Calculated properties

When a surface Al atom (bonded to 4 O, and to N of the adsorbate; 1.7 Å below the adsorbate-free surface's top heavy atom) beside intact adsorbed SiMe2(NMe2)2 on amorphous Al2O3 with a surface OH density of 7.2 nm⁻² (at a coverage of 0.90/nm²) is calculated with PBEsol ΔSCF on r2SCAN+rVV10 geometries (remark: its lab check passed, but had no case like this; one small patch, and a learned potential made the glass; the surface is metastable, as it has a lower form; its calibration, in a metal, may not carry over), the BE(Al 2p3/2) relative to E_vac of the surface prior to adsorption (single-line experimental calibration) is 79.65 eV.

When a surface Al atom (bonded to 6 Ni and 2 Al, and to N of the adsorbate; 0.4 Å above the adsorbate-free surface's top heavy atom; one of 2 alike) beside intact adsorbed Hf(NMe2)4 on clean NiAl(110) slab (at a coverage of 1.08/nm²) is calculated with RPBE ΔSCF on r2SCAN+rVV10 geometries (remark: its lab check passed, but had no case like this; its calibration, in a metal, may not carry over), the E_B(Al 2p3/2) (E_F = 0, calibrated to one experimental line) is 72.68 eV.

When an Al atom (bonded to 3 N of the surface) of reacted AlMe3 (split into Al (on N) and 3 × CH3 (on Si)) on bare β-Si3N4(0001) (coverage 0.67 per nm²) is calculated with PBEsol ΔSCF on r2SCAN+rVV10 geometries (remark: its lab check passed, but had no case like this; the surface is metastable, as it has a lower form; its calibration, in a metal, may not carry over; other products may be lower), the BE(Al 2p3/2) relative to E_vac of the surface prior to adsorption (single-line experimental calibration) is 80.14 eV.

We ran PBEsol ΔSCF on r2SCAN+rVV10 geometries on AlN(0001) with OH (θ = 3/4) and H2O (θ = 1/4) coadsorbed on separate top-layer Al atoms (remark: its lab check passed, but had no case like this; the slab has an unscreened polarization field; the surface is metastable, as it has a lower form; its calibration, in a metal, may not carry over) and found that its aluminum 2p3/2 ionisation energy (interior line, approx. 5 Å below the surface, relative to vacuum, calibrated against a single measured line) is 78.33 eV.

When a surface Al atom (bonded to 9 Al, and to S of the adsorbate; 0.2 Å above the adsorbate-free surface's top heavy atom) beside intact adsorbed EtSH on pristine aluminum (111) substrate (at a coverage of 0.91/nm²) is calculated with PBEsol ΔSCF on r2SCAN+rVV10 geometries (remark: its lab check passed, but had no case like this), the E_B(Al 2p3/2) (E_F = 0, calibrated to one experimental line) is 72.99 eV and the Al 2p3/2 BE shift from the substrate signal is 0.34 eV.

When an Al atom (in C4H10AlO; bonded to O and C, and to Si of the surface) of reacted AlMe2(OiPr) (split into C4H10AlO (on Si) and CH3 (on Si)) on bare Si(100) slab with p(2×2) dimer buckling (at a coverage of 0.85/nm²) is calculated with PBEsol ΔSCF on r2SCAN+rVV10 geometries (remark: its lab check passed, but had no case like this; its calibration, in a metal, may not carry over; other products may be lower), the BE(Al 2p3/2) relative to E_vac of the surface prior to adsorption (single-line experimental calibration) is 79.06 eV.

We ran PBEsol ΔSCF on r2SCAN+rVV10 geometries on an Al atom (in CH3Al; bonded to C, and to 2 O of the surface) of the adsorbed product of the step O-H* + O-AlMe2* → (O)2AlMe* + CH4 (earlier: AlMe3 monomer binds at O-H and loses Me as CH4) on amorphous SiO2 with 4.1 OH per nm² (coverage 0.69 per nm²) (remark: its lab check passed, but had no case like this; one small patch, and a learned potential made the glass; the surface is metastable, as it has a lower form; its calibration, in a metal, may not carry over; the product may have lower forms) and found that its BE(Al 2p3/2) relative to E_vac of the surface prior to adsorption (single-line experimental calibration) is 80.64 eV.

We ran PBEsol ΔSCF on r2SCAN+rVV10 geometries on a surface Al atom (bonded to 6 Ru and 4 Al, and to Ru of the adsorbate; level with the adsorbate-free surface's top heavy atom; one of 2 alike) beside reacted (benzene)(1,3-cyclohexadiene)ruthenium (split into C12H13Ru (on Al and Ru) and H (on Ru)) on clean RuAl(110) slab (at a coverage of 1.00/nm²) (remark: its lab check passed, but had no case like this; its calibration, in a metal, may not carry over; other products may be lower) and found that its E_B(Al 2p3/2) (E_F = 0, calibrated to one experimental line) is 71.97 eV.